Relaxed structures from a DFT study of W substituting for Si at the Σ11 (113)[1-10] symmetric tilt grain boundary in fluorite NiSi2

They can include metastable forms and reference structures, such as a clean host or a free molecule. Learned potentials proposed many of the starting structures, and made any amorphous part.

A slab (42 Ni, 83 Si and 1 W atoms), relaxed in r2SCAN with the first 21 atoms held:
126
Lattice="5.7128 -6.3158 0 5.7128 6.3158 0 0 0 35.05" pbc="T T F"
Ni 3.911 -2.376 16.39
Ni 7.72 -2.376 16.39
Ni 5.816 3.94 16.39
Si 3.719 -0.104 16.989
Si 7.528 -0.104 16.989
Si 5.624 6.212 16.989
Si 3.239 -3.394 18.323
Si 7.047 -3.394 18.323
Si 5.179 -1.893 18.329
Si 8.988 -1.893 18.329
Ni 1.791 0.472 18.328
Ni 5.599 0.472 18.328
Ni 9.408 0.472 18.328
Si 5.143 2.922 18.323
Si 7.084 4.423 18.329
Si 3.718 -0.099 19.673
Si 7.527 -0.099 19.673
Si 5.623 6.217 19.673
Ni 3.9 -2.373 20.252
Ni 7.709 -2.373 20.252
Ni 5.804 3.943 20.252
Si 5.451 -2.694 6.472
Si 7.488 3.425 6.482
Ni 1.866 -0.612 6.873
Ni 5.651 -0.468 6.923
Ni 9.491 -0.289 6.961
Si 9.458 1.98 6.965
Si 1.963 1.631 7.07
Si 5.774 1.844 7.222
W 7.649 -2.28 7.544
Si 5.744 -6.217 7.924
Si 3.761 0.056 7.925
Si 7.568 0.224 7.896
Ni 5.72 -3.969 8.55
Ni 3.875 2.316 8.523
Ni 7.701 2.368 8.635
Si 9.723 -1.673 8.729
Si 1.94 -1.676 8.827
Si 5.65 -1.632 8.863
Si 7.673 -3.471 9.733
Si 3.867 -3.409 9.723
Si 5.746 2.901 9.679
Ni 7.654 -1.098 10.025
Ni 5.767 5.217 10.044
Ni 3.828 -1.081 10.062
Si 5.729 -5.151 10.473
Si 3.847 1.179 10.476
Si 7.673 1.152 10.516
Si 1.936 -0.554 11.248
Si 9.557 -0.567 11.208
Si 5.761 -0.546 11.233
Ni 1.926 1.713 11.738
Ni 5.748 1.726 11.735
Ni 9.566 1.711 11.769
Si 3.851 -2.295 12.044
Si 7.66 -2.285 12.016
Si 5.756 4.026 12.035
Si 3.837 2.282 12.946
Si 5.749 -4.029 12.964
Si 7.652 2.28 12.956
Ni 1.948 -1.731 13.215
Ni 5.762 -1.72 13.206
Ni 9.559 -1.727 13.204
Si 1.935 0.524 13.741
Si 5.746 0.535 13.734
Si 9.555 0.525 13.743
Si 3.852 -1.199 14.48
Si 7.659 -1.196 14.479
Si 5.75 5.113 14.478
Ni 3.833 1.079 14.95
Ni 5.744 -5.242 14.96
Ni 7.641 1.079 14.96
Si 5.789 -2.891 15.27
Si 3.882 3.425 15.268
Si 7.692 3.423 15.275
Si 1.91 1.607 16.236
Si 5.715 1.608 16.232
Si 9.527 1.608 16.231
Si 1.895 1.614 20.427
Si 5.703 1.614 20.427
Si 9.513 1.614 20.427
Si 5.775 -2.888 21.383
Si 3.871 3.427 21.383
Si 7.679 3.428 21.382
Ni 5.723 -5.227 21.699
Ni 3.818 1.088 21.7
Ni 7.627 1.089 21.698
Si 3.832 -1.188 22.165
Si 7.64 -1.188 22.165
Si 5.736 5.128 22.165
Si 1.921 0.549 22.941
Si 5.729 0.549 22.94
Si 9.538 0.549 22.94
Ni 1.93 -1.716 23.413
Ni 5.739 -1.716 23.414
Ni 9.547 -1.716 23.414
Si 5.726 -4.016 23.712
Si 3.822 2.3 23.712
Si 7.631 2.3 23.711
Si 3.834 -2.265 24.617
Si 7.642 -2.265 24.617
Si 5.738 4.051 24.616
Ni 1.918 1.76 24.919
Ni 5.726 1.76 24.918
Ni 9.535 1.76 24.919
Si 1.93 -0.529 25.398
Si 5.738 -0.529 25.399
Si 9.547 -0.529 25.399
Si 5.728 -5.104 26.186
Si 3.824 1.212 26.186
Si 7.632 1.212 26.186
Ni 3.834 -1.062 26.529
Ni 7.643 -1.062 26.529
Ni 5.738 5.254 26.528
Si 3.832 -3.353 27.045
Si 7.64 -3.353 27.046
Si 5.736 2.963 27.045
Si 1.925 -1.544 27.979
Si 5.733 -1.545 27.978
Si 9.543 -1.544 27.978
Ni 5.735 -3.907 28.076
Ni 3.832 2.409 28.076
Ni 7.64 2.409 28.076
Si 5.739 -6.203 28.563
Si 3.835 0.114 28.563
Si 7.644 0.114 28.564

A slab (42 Ni, 83 Si and 1 W atoms), relaxed in r2SCAN with the first 21 atoms held:
126
Lattice="5.7128 -6.3158 0 5.7128 6.3158 0 0 0 35.05" pbc="T T F"
Ni 3.911 -2.376 16.39
Ni 7.72 -2.376 16.39
Ni 5.816 3.94 16.39
Si 3.719 -0.104 16.989
Si 7.528 -0.104 16.989
Si 5.624 6.212 16.989
Si 3.239 -3.394 18.323
Si 7.047 -3.394 18.323
Si 5.179 -1.893 18.329
Si 8.988 -1.893 18.329
Ni 1.791 0.472 18.328
Ni 5.599 0.472 18.328
Ni 9.408 0.472 18.328
Si 5.143 2.922 18.323
Si 7.084 4.423 18.329
Si 3.718 -0.099 19.673
Si 7.527 -0.099 19.673
Si 5.623 6.217 19.673
Ni 3.9 -2.373 20.252
Ni 7.709 -2.373 20.252
Ni 5.804 3.943 20.252
Si 5.753 -2.815 6.494
Si 3.848 3.501 6.494
Si 7.657 3.501 6.494
Ni 1.944 -0.482 6.907
Ni 5.753 -0.482 6.907
Ni 9.562 -0.482 6.907
Si 1.939 1.875 7.082
Si 5.747 1.875 7.083
Si 9.556 1.875 7.082
Si 5.754 -6.23 7.937
Si 3.849 0.086 7.937
Si 7.658 0.086 7.936
Ni 5.748 -3.958 8.573
Ni 3.844 2.359 8.573
Ni 7.653 2.358 8.574
Si 1.942 -1.66 8.809
Si 5.751 -1.66 8.809
Si 9.559 -1.66 8.809
Si 3.844 -3.405 9.693
Si 7.652 -3.405 9.693
Si 5.748 2.91 9.693
Ni 3.848 -1.089 10.036
Ni 7.656 -1.089 10.036
Ni 5.752 5.226 10.036
Si 5.744 -5.143 10.487
Si 3.839 1.173 10.487
Si 7.648 1.173 10.487
Si 1.943 -0.551 11.231
Si 5.752 -0.551 11.23
Si 9.56 -0.551 11.231
Ni 1.933 1.724 11.744
Ni 5.741 1.724 11.744
Ni 9.55 1.724 11.744
Si 3.852 -2.286 12.029
Si 7.66 -2.286 12.029
Si 5.756 4.03 12.03
Si 5.741 -4.032 12.956
Si 3.837 2.283 12.956
Si 7.645 2.284 12.955
Ni 1.947 -1.725 13.212
Ni 5.756 -1.725 13.21
Ni 9.564 -1.726 13.211
Si 1.933 0.533 13.731
Si 5.741 0.533 13.731
Si 9.55 0.533 13.731
Si 3.849 -1.198 14.478
Si 7.656 -1.198 14.478
Si 5.752 5.118 14.478
Ni 5.734 -5.241 14.957
Ni 3.83 1.075 14.958
Ni 7.639 1.075 14.956
Si 5.787 -2.893 15.268
Si 3.883 3.422 15.269
Si 7.691 3.422 15.269
Si 1.905 1.607 16.232
Si 5.714 1.607 16.232
Si 9.521 1.606 16.231
Si 1.908 1.613 20.427
Si 5.708 1.615 20.427
Si 9.513 1.612 20.42
Si 5.775 -2.893 21.37
Si 3.869 3.404 21.403
Si 7.677 3.421 21.374
Ni 5.728 -5.228 21.681
Ni 3.832 1.08 21.694
Ni 7.631 1.085 21.697
Si 3.827 -1.19 22.168
Si 7.639 -1.193 22.167
Si 5.736 5.123 22.167
Si 1.936 0.541 22.938
Si 9.55 0.53 22.914
Si 5.73 0.557 22.957
Ni 1.919 -1.737 23.402
Ni 5.736 -1.727 23.413
Ni 9.549 -1.727 23.4
Si 5.746 -4.026 23.685
Si 7.648 2.286 23.709
Si 3.84 2.262 23.78
Si 3.819 -2.291 24.611
Si 7.655 -2.301 24.611
Si 5.735 4.015 24.607
Ni 1.882 1.743 24.882
Ni 5.801 1.748 24.93
Ni 9.584 1.729 24.884
Si 5.661 -0.55 25.349
Si 9.537 -0.558 25.375
Si 1.945 -0.535 25.409
Si 5.769 -5.168 26.146
Si 7.735 1.217 26.113
Ni 7.649 -1.073 26.512
Ni 5.696 5.219 26.514
Ni 3.792 -1.17 26.563
Si 3.914 -3.438 27.018
Si 7.677 -3.42 26.965
Si 5.659 2.988 27.07
W 5.683 0.542 27.555
Si 5.803 -1.864 27.929
Si 1.841 -1.561 27.92
Si 9.542 -1.538 27.986
Ni 7.694 2.452 28.014
Ni 5.801 -4.08 28.093
Ni 3.769 2.499 28.131
Si 3.382 0.313 28.296
Si 7.931 0.224 28.533
Si 0.033 -0.008 28.611

A slab (42 Ni and 84 Si atoms), relaxed in r2SCAN with the first 21 atoms held:
126
Lattice="5.7128 -6.3158 0 5.7128 6.3158 0 0 0 35.05" pbc="T T F"
Ni 3.911 -2.376 16.39
Ni 7.72 -2.376 16.39
Ni 5.816 3.94 16.39
Si 3.719 -0.104 16.989
Si 7.528 -0.104 16.989
Si 5.624 6.212 16.989
Si 3.239 -3.394 18.323
Si 7.047 -3.394 18.323
Si 5.179 -1.893 18.329
Si 8.988 -1.893 18.329
Ni 1.791 0.472 18.328
Ni 5.599 0.472 18.328
Ni 9.408 0.472 18.328
Si 5.143 2.922 18.323
Si 7.084 4.423 18.329
Si 3.718 -0.099 19.673
Si 7.527 -0.099 19.673
Si 5.623 6.217 19.673
Ni 3.9 -2.373 20.252
Ni 7.709 -2.373 20.252
Ni 5.804 3.943 20.252
Si 5.751 -2.814 6.495
Si 3.847 3.502 6.495
Si 7.655 3.502 6.495
Ni 1.943 -0.481 6.908
Ni 5.752 -0.481 6.908
Ni 9.56 -0.481 6.907
Si 1.937 1.876 7.083
Si 5.746 1.876 7.083
Si 9.554 1.876 7.083
Si 5.752 -6.228 7.938
Si 3.848 0.087 7.938
Si 7.657 0.087 7.938
Ni 5.747 -3.956 8.574
Ni 3.842 2.36 8.574
Ni 7.651 2.359 8.574
Si 1.94 -1.659 8.81
Si 5.749 -1.659 8.81
Si 9.558 -1.659 8.81
Si 3.842 -3.404 9.694
Si 7.651 -3.404 9.694
Si 5.747 2.912 9.693
Ni 3.846 -1.089 10.037
Ni 7.654 -1.089 10.037
Ni 5.75 5.227 10.036
Si 5.742 -5.141 10.488
Si 3.838 1.174 10.488
Si 7.647 1.175 10.488
Si 1.941 -0.55 11.231
Si 5.75 -0.55 11.231
Si 9.559 -0.551 11.231
Ni 1.931 1.725 11.745
Ni 5.74 1.725 11.743
Ni 9.549 1.725 11.744
Si 3.85 -2.285 12.03
Si 7.659 -2.285 12.03
Si 5.755 4.031 12.03
Si 5.74 -4.031 12.956
Si 3.836 2.285 12.956
Si 7.644 2.285 12.955
Ni 1.946 -1.724 13.212
Ni 5.755 -1.724 13.212
Ni 9.564 -1.724 13.212
Si 1.932 0.534 13.732
Si 5.74 0.534 13.731
Si 9.549 0.534 13.732
Si 3.848 -1.197 14.479
Si 7.656 -1.197 14.479
Si 5.752 5.119 14.479
Ni 5.734 -5.239 14.96
Ni 3.83 1.077 14.958
Ni 7.638 1.076 14.957
Si 5.787 -2.892 15.269
Si 3.883 3.423 15.269
Si 7.692 3.423 15.269
Si 1.905 1.608 16.232
Si 5.714 1.607 16.232
Si 9.52 1.607 16.232
Si 1.907 1.617 20.424
Si 5.704 1.615 20.427
Si 9.502 1.613 20.42
Si 5.771 -2.876 21.387
Si 3.873 3.414 21.396
Si 7.68 3.428 21.389
Ni 5.723 -5.221 21.663
Ni 3.827 1.09 21.695
Ni 7.618 1.089 21.707
Si 3.831 -1.183 22.163
Si 7.633 -1.186 22.168
Si 5.756 5.137 22.155
Si 1.927 0.548 22.931
Si 9.548 0.568 22.925
Si 5.718 0.567 22.975
Ni 1.942 -1.729 23.42
Ni 5.726 -1.707 23.43
Ni 9.565 -1.699 23.384
Si 5.733 -4.014 23.669
Si 7.63 2.289 23.724
Si 3.851 2.283 23.77
Si 7.684 -2.281 24.589
Si 5.743 4.019 24.574
Si 3.824 -2.212 24.694
Ni 1.892 1.78 24.848
Ni 9.563 1.794 24.898
Ni 5.777 1.723 24.995
Si 5.752 -0.595 25.412
Si 2.017 -0.466 25.409
Si 9.549 -0.503 25.353
Si 5.772 -5.101 26.114
Si 7.704 1.196 26.181
Ni 5.742 5.295 26.419
Ni 7.712 -1.093 26.528
Ni 3.825 -1.082 26.735
Si 7.683 -3.441 26.94
Si 3.855 -3.421 27.033
Si 5.681 3.105 26.997
Si 5.021 0.804 27.318
Si 5.854 -1.706 27.875
Si 9.587 -1.553 27.869
Si 1.797 -1.538 27.897
Ni 7.604 2.494 28.039
Ni 5.776 -4.006 28.061
Ni 3.791 2.485 28.139
Si 5.664 -6.254 28.525
Si 7.159 0.232 28.514
Si 3.025 0.43 28.711

A slab (42 Ni, 83 Si and 1 W atoms), relaxed in r2SCAN with the first 21 atoms held:
126
Lattice="5.7128 -6.3158 0 5.7128 6.3158 0 0 0 35.05" pbc="T T F"
Ni 3.911 -2.376 16.39
Ni 7.72 -2.376 16.39
Ni 5.816 3.94 16.39
Si 3.719 -0.104 16.989
Si 7.528 -0.104 16.989
Si 5.624 6.212 16.989
Si 3.239 -3.394 18.323
Si 7.047 -3.394 18.323
Si 5.179 -1.893 18.329
Si 8.988 -1.893 18.329
Ni 1.791 0.472 18.328
Ni 5.599 0.472 18.328
Ni 9.408 0.472 18.328
Si 5.143 2.922 18.323
Si 7.084 4.423 18.329
Si 3.718 -0.099 19.673
Si 7.527 -0.099 19.673
Si 5.623 6.217 19.673
Ni 3.9 -2.373 20.252
Ni 7.709 -2.373 20.252
Ni 5.804 3.943 20.252
Si 5.749 -2.812 6.494
Si 3.845 3.504 6.494
Si 7.654 3.504 6.494
Ni 1.942 -0.479 6.907
Ni 5.75 -0.479 6.907
Ni 9.559 -0.479 6.907
Si 1.936 1.878 7.082
Si 5.744 1.878 7.082
Si 9.553 1.878 7.082
Si 5.751 -6.227 7.936
Si 3.846 0.089 7.937
Si 7.655 0.089 7.937
Ni 5.746 -3.955 8.573
Ni 3.842 2.361 8.574
Ni 7.65 2.362 8.573
Si 1.94 -1.657 8.809
Si 5.748 -1.657 8.809
Si 9.557 -1.657 8.809
Si 3.842 -3.402 9.693
Si 7.65 -3.403 9.693
Si 5.746 2.913 9.693
Ni 3.845 -1.086 10.036
Ni 7.654 -1.087 10.036
Ni 5.75 5.229 10.036
Si 5.742 -5.139 10.487
Si 3.838 1.177 10.488
Si 7.646 1.176 10.487
Si 1.941 -0.549 11.231
Si 5.749 -0.549 11.231
Si 9.558 -0.548 11.23
Ni 1.931 1.727 11.745
Ni 5.74 1.727 11.745
Ni 9.548 1.728 11.744
Si 3.85 -2.282 12.029
Si 7.658 -2.283 12.029
Si 5.754 4.033 12.029
Si 5.74 -4.03 12.957
Si 3.836 2.286 12.956
Si 7.644 2.286 12.957
Ni 1.945 -1.723 13.213
Ni 5.754 -1.723 13.212
Ni 9.562 -1.723 13.211
Si 1.932 0.535 13.732
Si 5.742 0.535 13.732
Si 9.55 0.535 13.731
Si 3.846 -1.196 14.479
Si 7.655 -1.197 14.479
Si 5.75 5.119 14.479
Ni 5.734 -5.239 14.959
Ni 3.831 1.077 14.958
Ni 7.64 1.077 14.96
Si 5.787 -2.891 15.269
Si 3.883 3.425 15.268
Si 7.691 3.425 15.269
Si 1.906 1.607 16.232
Si 5.713 1.607 16.232
Si 9.523 1.608 16.232
Si 1.895 1.612 20.422
Si 5.706 1.613 20.423
Si 9.516 1.614 20.427
Si 5.781 -2.896 21.363
Si 3.869 3.437 21.406
Si 7.676 3.418 21.363
Ni 5.726 -5.232 21.701
Ni 3.82 1.095 21.701
Ni 7.631 1.084 21.7
Si 3.833 -1.185 22.154
Si 7.661 -1.196 22.172
Si 5.718 5.12 22.174
Si 1.923 0.546 22.936
Si 5.731 0.545 22.934
Si 9.541 0.525 22.929
Ni 1.917 -1.724 23.384
Ni 5.756 -1.725 23.385
Ni 9.549 -1.716 23.477
Si 5.727 -4.027 23.708
Si 3.823 2.298 23.723
Si 7.633 2.289 23.709
Si 3.836 -2.356 24.498
Si 5.76 4.055 24.648
Si 7.626 -2.26 24.65
Ni 9.536 1.678 24.93
Ni 1.912 1.768 24.925
Ni 5.735 1.765 24.923
Si 1.899 -0.536 25.375
Si 5.768 -0.539 25.375
Si 9.546 -0.607 25.537
Si 3.825 1.117 26.116
Si 5.765 -5.124 26.181
Si 7.598 1.192 26.181
Ni 3.832 -1.142 26.333
Ni 7.571 -1.075 26.644
Ni 5.81 5.237 26.639
Si 3.83 -3.363 26.949
Si 7.672 -3.397 27.11
Si 5.706 2.917 27.103
Si 2.068 -1.645 27.827
Si 5.596 -1.648 27.823
W 9.548 -1.704 28.018
Ni 5.674 -3.922 28.069
Ni 3.834 2.118 28.079
Ni 7.7 2.395 28.07
Si 3.834 -0.105 28.506
Si 8.238 0.266 28.562
Si 10.878 0.257 28.562

A slab (42 Ni, 83 Si and 1 W atoms), relaxed in r2SCAN with the first 21 atoms held:
126
Lattice="5.7128 -6.3158 0 5.7128 6.3158 0 0 0 35.05" pbc="T T F"
Ni 3.911 -2.376 16.39
Ni 7.72 -2.376 16.39
Ni 5.816 3.94 16.39
Si 3.719 -0.104 16.989
Si 7.528 -0.104 16.989
Si 5.624 6.212 16.989
Si 3.239 -3.394 18.323
Si 7.047 -3.394 18.323
Si 5.179 -1.893 18.329
Si 8.988 -1.893 18.329
Ni 1.791 0.472 18.328
Ni 5.599 0.472 18.328
Ni 9.408 0.472 18.328
Si 5.143 2.922 18.323
Si 7.084 4.423 18.329
Si 3.718 -0.099 19.673
Si 7.527 -0.099 19.673
Si 5.623 6.217 19.673
Ni 3.9 -2.373 20.252
Ni 7.709 -2.373 20.252
Ni 5.804 3.943 20.252
Si 5.777 -2.808 6.516
Si 3.827 3.506 6.51
Si 7.658 3.46 6.514
Ni 1.942 -0.572 6.909
Ni 5.77 -0.465 6.904
Ni 9.546 -0.468 6.902
W 1.944 1.877 7.13
Si 5.784 1.895 7.073
Si 9.523 1.892 7.077
Si 5.77 -6.227 7.902
Si 3.83 0.088 7.902
Si 7.659 0.07 7.978
Ni 5.705 -3.971 8.583
Ni 3.889 2.347 8.582
Ni 7.653 2.322 8.613
Si 1.941 -1.704 8.831
Si 5.75 -1.653 8.801
Si 9.562 -1.654 8.8
Si 7.653 -3.433 9.64
Si 3.831 -3.414 9.714
Si 5.762 2.904 9.713
Ni 3.859 -1.089 10.025
Ni 7.658 -1.13 10.046
Ni 5.74 5.228 10.027
Si 5.717 -5.15 10.508
Si 7.649 1.14 10.513
Si 3.868 1.167 10.507
Si 5.755 -0.556 11.238
Si 9.557 -0.556 11.239
Si 1.942 -0.548 11.21
Ni 1.934 1.721 11.719
Ni 5.754 1.718 11.773
Ni 9.539 1.717 11.773
Si 3.853 -2.29 12.026
Si 7.662 -2.299 12.036
Si 5.755 4.026 12.027
Si 5.745 -4.036 12.952
Si 3.834 2.28 12.952
Si 7.646 2.284 12.974
Ni 1.948 -1.72 13.196
Ni 5.755 -1.731 13.214
Ni 9.566 -1.731 13.215
Si 1.935 0.534 13.72
Si 5.745 0.526 13.746
Si 9.549 0.526 13.747
Si 3.845 -1.199 14.477
Si 7.656 -1.2 14.479
Si 5.756 5.117 14.478
Ni 5.743 -5.24 14.956
Ni 3.827 1.075 14.956
Ni 7.64 1.073 14.972
Si 5.789 -2.895 15.272
Si 3.882 3.421 15.272
Si 7.691 3.426 15.266
Si 1.907 1.609 16.233
Si 5.712 1.607 16.234
Si 9.528 1.607 16.234
Si 1.895 1.613 20.427
Si 5.703 1.613 20.426
Si 9.512 1.613 20.426
Si 5.775 -2.888 21.382
Si 3.871 3.428 21.382
Si 7.679 3.428 21.382
Ni 5.723 -5.226 21.7
Ni 3.819 1.089 21.7
Ni 7.627 1.089 21.699
Si 3.832 -1.188 22.165
Si 7.641 -1.188 22.165
Si 5.736 5.128 22.165
Si 1.921 0.549 22.94
Si 5.73 0.549 22.939
Si 9.538 0.549 22.939
Ni 1.93 -1.715 23.413
Ni 5.739 -1.715 23.413
Ni 9.547 -1.715 23.413
Si 5.727 -4.015 23.712
Si 3.822 2.301 23.712
Si 7.631 2.301 23.711
Si 3.834 -2.264 24.616
Si 7.643 -2.264 24.616
Si 5.738 4.052 24.616
Ni 1.918 1.761 24.918
Ni 5.726 1.761 24.918
Ni 9.535 1.761 24.917
Si 1.93 -0.528 25.398
Si 5.739 -0.528 25.398
Si 9.547 -0.528 25.398
Si 5.728 -5.103 26.185
Si 3.824 1.213 26.185
Si 7.633 1.213 26.184
Ni 3.834 -1.061 26.528
Ni 7.643 -1.061 26.528
Ni 5.738 5.255 26.527
Si 3.832 -3.352 27.044
Si 7.641 -3.352 27.045
Si 5.736 2.964 27.044
Si 1.925 -1.543 27.978
Si 5.734 -1.544 27.978
Si 9.543 -1.544 27.978
Ni 5.735 -3.906 28.075
Ni 3.831 2.409 28.075
Ni 7.64 2.41 28.074
Si 5.74 -6.201 28.562
Si 3.836 0.114 28.562
Si 7.644 0.115 28.563
